{"compound": "AuRb₃Ge₄", "space_group": "Pmmn, no. 59", "method": "HISS", "computed HISS band gap [eV]": 1.38, "computed smallest vertical gap relative to the band gap Eg, both from HISS [eV]": 0.21}
{"compound": "stannite SnBeCu₂S₄", "method": "HISS", "computed HISS band gap [eV]": 1.63, "computed smallest vertical gap relative to the band gap Eg, both from HISS [eV]": 0.00}
{"compound": "Zn₂MgTe₃", "space_group": "Cc, no. 9", "method": "HISS", "computed HISS band gap [eV]": 2.89, "computed smallest vertical gap relative to the band gap Eg, both from HISS [eV]": 0.00}